NaCl-type ZnO with Hf on 4.17% of cation sites, compensated by 4.17% cation-site vacancies, stress-free, one quasi-random Zn44Hf2O48 cell
functional: r2SCAN+rVV10
remark: the same calculation in HSE06 missed its lab check
calculated band gap (counting any defect levels): 1.61 eV

tetragonal (P42/nmc) HfO2 with Gd on 12.5% of the cation sites and F on 6.25% of the anion sites, stress-free, one quasi-random Hf28Gd4O60F4 cell
functional: LDA
remark: not checked against measurements; the tetragonal cell is distorted, and is tetragonal only on average
shortest edge of the pseudocubic cell: 5.065 Å
middle edge of the pseudocubic cell: 5.080 Å
longest edge of the pseudocubic cell: 5.138 Å

a-HfO2 terminated by OH at an areal density of 6.7 nm⁻², band of the antisymmetric Hf-O stretch of OH bonded to two Hf (the higher in wavenumber of 2 such; one mode per cell) at the reacting site after the step O-HfCl3* + H2O → O-HfCl2(OH)* + HCl (earlier: HfCl4 binds at O-H and loses Cl as HCl), 1.2 nm² cell
functional: r2SCAN+rVV10
remark: such values missed their lab check in r2SCAN+rVV10; one small patch, and a learned potential made the glass; the product may have lower forms; less sure, as it couples to atoms that were held
harmonic wavenumber: 609 cm-1
harmonic wavenumber with D in place of H: 584 cm-1

W impurity in the coherent twin boundary (Σ3 [1-10](111) symmetric tilt) of FCC Rh, substituting for Rh, 3.2 solute atoms per nm²
functional: r2SCAN + Landauer transport
remark: this method missed its lab check on pure metals' clean boundaries; may not be converged
specific resistance added to the clean boundary's: 0.146 fΩ m²
specific resistance: 0.220 fΩ m²
mean electron reflection probability: 32.7 %
Landauer conductance per area: 1.488 ×10¹⁵ S/m²

In-doped Si (Fd-3m, 3.9×10²⁰ cm⁻³, 0.781 at.% substitutional In), periodic array of neutral dopants, at the undoped r2SCAN lattice, no spin-orbit coupling
functional: r²SCAN
remark: not checked against measurements
shift of the valence band edge on doping (aligned at the host's cores): 0.143 eV
spectral weight kept by the valence band edge: 79 %
share of the valence band edge on In: 7.9 %
shift of the conduction band edge on doping (aligned at the host's cores): 0.025 eV
spectral weight kept by the conduction band edge: 99 %
share of the conduction band edge on In: 0.7 %

amorphous In-Ga oxide (In:Ga = 1:1), O atom (bonded to 2 In and 2 Ga; to 1 In and 2 Ga without the defect; 2.90 Å from the defect) at interstitial H (charge -1; as a hydroxyl; nearest metals Ga at 2.4 Å, Ga at 2.6 Å, Ga at 2.6 Å, In at 2.7 Å and In at 3.4 Å)
functional: HSE06 on r2SCAN geometries
remark: such values missed their lab check; a learned potential made the glass; metals trap two of the electrons, and in HSE06 such forms are almost never as stable as charge +1
quadrupole coupling C_Q of ¹⁷O: -3.37 MHz

5-coordinated surface site of GaF3 (01-12), reaction GaBr2* + F* + HBr(g) → GaBr3* + HF(g) at a top Ga atom (originally bonded to 5 F), 2.01 nm² cell
functional: RPBE//r2SCAN+rVV10
remark: not checked against measurements; a state may be metastable
reaction energy of the ligand's uptake: -0.09 eV

CuAl2 (I4/mcm, No. 140), C_i-F_i defect pair, θ phase structure, 96-site supercell
functional: PBEsol on rescaled r2SCAN geometries
remark: not checked against measurements; the interaction reaches far, so further shells and periodic images may matter
binding energy (of the most stable configuration found, positive if they attract): 0.223 eV

HfB2 (P6/mmm, No. 191), Na diffusing by the vacancy mechanism, on Hf's site, paired with a vacancy of Hf
functional: optB86b-vdW on r2SCAN geometries
remark: not checked against measurements; may not be converged with the cell's size
solute-vacancy binding energy (positive if they attract): -0.51 eV

Al (Fm-3m, No. 225), random distribution of Mo on the Al sublattice, 2.9 per 100 lattice sites
functional: PBEsol
root-mean-square displacement of the atoms from their lattice sites: 0.06 Å
largest principal strain against the perfect crystal at equal volume (in any cell, uncertain by up to 2 points): 0.5 %

clean Ir(111), band of the antisymmetric Mo-F stretch of F bonded to Mo (the lower in wavenumber of 2 such; one mode per cell) at the reacting site after the step MoF6 → MoF5* + F*, 1.0 nm² cell
functional: rev-vdW-DF2
remark: such values missed their lab check in r2SCAN+rVV10; the product may have lower forms
harmonic wavenumber: 624 cm-1

In-Ga-Zn oxide (amorphous, 4:1:1 metal atomic ratio), Ga atom (neighbours O at 1.84, 1.90, 2.01, 2.03 and 2.03 Å; nearest metal Zn at 2.81 Å), defect-free, quenched sample 6
functional: r²SCAN
remark: not checked against measurements; a learned potential made the glass
initial-state Ga 1s binding-energy shift (relative to its element's mean in the defect-free film): 0.11 eV

In-Ga-Zn oxide (amorphous, 2:3:1 metal atomic ratio), Ga atom (bonded to 4 O; 3.34 Å from the defect) at interstitial H (charge -1; as a hydroxyl; nearest metals In at 2.6 Å, Ga at 2.6 Å, In at 2.7 Å, Ga at 2.8 Å and In at 2.8 Å)
functional: r²SCAN
remark: such values missed their lab check; a learned potential made the glass; metals trap two of the electrons, and in HSE06 such forms are almost never as stable as charge +1; includes a lasting rearrangement of the glass; the sign means little, as η is near 1
quadrupole coupling C_Q of ⁷¹Ga: -11.7 MHz
field-gradient asymmetry η: 0.90

gaseous HfOBr2, name: dibromooxohafnium
functional: binary-encounter-Bethe (BEB) theory on G0W0 levels//ωB97X-D3(BJ)
remark: not checked against measurements
peak total electron-impact ionization cross section: 14.1 Å²
electron energy at the peak of the ionization cross section: 68 eV

monoclinic ZrO2 (P21/c), Ga on Zr's site next to Ge on Zr's site, charge 0, spin 1/2, about C1 symmetry, nucleus: Zr with 7 O at 2.09 to 2.25 Å, 3.36 Å from the atom with the most spin
functional: HSE06
remark: a lower, rearranged state exists; the isotropic part is numerically unsure by about 3 MHz; the isotropic part lacks core polarization
principal ⁹¹Zr hyperfine value (smallest in size): 4.18 MHz
principal ⁹¹Zr hyperfine value (middle in size): 4.47 MHz
principal ⁹¹Zr hyperfine value (largest in size): 4.98 MHz

free-standing (001) slab of antipolar orthorhombic (Pbca) HfO2 with 6 cation layers, indexed on a 10.0 × 5.2 × 5.0 Å cell, bare, doped with 1 Al for Hf and 1 interstitial H per 52 Å² cell, dopants in the outermost cation layer
functional: LDA on r2SCAN+rVV10 geometries
remark: not checked against measurements
solution energy (taking up corundum and H2O and giving off monoclinic HfO2): -1.142 eV per Al
change on doping in the vacuum-level step (face near the dopants minus far face): -0.94 eV

rutile TiO2 with 2 Y for Ti and 1 W for Ti in 16 formula units, lowest arrangement found, stress-free, space group P1, the ideal rutile cell's axes a ≤ b
functional: PBEsol
remark: not checked against measurements; the rutile cell can't hold a distortion that may lower it
lattice constant a: 4.637 Å
lattice constant b: 4.657 Å
lattice constant c: 3.033 Å
volume per formula unit: 32.75 Å³
largest deviation of a cell angle from 90°: 1.0 degrees

reaction Al(C2H5)3I* → Al(C2H5)2I* + C2H5* on Al/Cu-terminated η2-CuAl(001) (axes b < c < a)
functional: harmonic transition-state theory on optB88-vdW//rev-vdW-DF2
remark: the same calculation in rev-vdW-DF2 missed its lab check on barriers
log10 of the forward rate constant in s⁻¹ (200 °C): 9.6
log10 of the forward rate constant in s⁻¹ (300 °C): 10.3
log10 of the forward rate constant in s⁻¹ (400 °C): 10.7
log10 of the backward rate constant in s⁻¹ (300 °C, per site at unit coverages): 3.4

α-cristobalite SiO2(101) slab bearing 4.9 single silanols (≡Si-OH) per square nanometer of surface, band of the Si-O stretch of OH bonded to Si (the lower in wavenumber of 2 such; 2 modes per cell) at the reacting site after the step O-SiMe3* + Sn(NMe2)4 → O-Sn(NMe2)3* + SiMe3(NMe2) (earlier: SiMe3(NMe2) binds at O-H and loses NMe2 as HNMe2), 1.6 nm² cell
functional: rev-vdW-DF2
remark: such values missed their lab check in r2SCAN+rVV10; the product may have lower forms
harmonic wavenumber (intensity-weighted mean): 881 cm-1

atomic H adsorbed on Ru(0001) precovered with 1.9 cod per nm², 1.59 nm² cell, cod: 1,5-cyclooctadiene
functional: RPBE//rev-vdW-DF2
remark: the same calculation in rev-vdW-DF2 missed its lab check on clean surfaces; the clean surface's cell may differ in width
change in adsorption energy from the clean surface (positive if weaker): 0.10 eV

indium gallium oxide (amorphous, 2 In per 1 Ga), In atom (bonded to 5 O and 1 H; to 5 O without the defect; 2.09 Å from the defect) at interstitial H (charge -1; as H on metal; nearest metals Ga at 1.6 Å, In at 2.1 Å, Ga at 3.0 Å, Ga at 3.1 Å and Ga at 3.4 Å)
functional: LAK on r2SCAN geometries
remark: such values missed their lab check, which had only other elements; a learned potential made the glass; usually not the lowest form at this charge
quadrupole coupling C_Q of ¹¹⁵In: -223 MHz

C-type (bixbyite) In2O3(111) without adsorbates, surface In atom (bonded to 5 O, and to Cl of the adsorbate; 0.8 Å below the adsorbate-free surface's top heavy atom) beside reacted HfCl4 (split into Cl3Hf (on In and O) and Cl (on In)), coverage 0.56 per nm²
functional: r2SCAN ΔSCF on r2SCAN+rVV10 geometries
remark: its lab check passed, but had no case like this; its calibration, in a metal, may not carry over; other products may be lower
core-level In 3d5/2 binding energy (from the vacuum level of the adsorbate-free surface, calibrated to one measured line): 449.29 eV

cubic Sc2O3 (Ia-3), Ti on Sc's site next to a vacancy of Sc, in the lowest form on its migration path
functional: r²SCAN
remark: a rival form or path lies close; not checked against measurements
lowest principal value of the elastic dipole (positive if it expands the crystal) (charge -2, Fermi level at the valence band top): -2.2 eV
middle principal value of the elastic dipole (positive if it expands the crystal) (charge -2, Fermi level at the valence band top): 1.1 eV
highest principal value of the elastic dipole (positive if it expands the crystal) (charge -2, Fermi level at the valence band top): 7.5 eV

3C-SiC, Au substituting for Si, 3C polytype, charge -1, spin 1, about C3v symmetry, nucleus: C with 3 Si at 1.83 to 1.85 Å and 1 Au at 2.14 Å, 2.14 Å from the atom with the most spin, mean of 3 alike
functional: DD-PBE0 on HSE06 geometries
remark: the ground state is unsure
isotropic ¹³C hyperfine coupling a: 15.9 MHz
axial ¹³C hyperfine coupling b (A∥ = a + 2b): 13.9 MHz
net spin on the atom (in its Voronoi cell): 0.314 electrons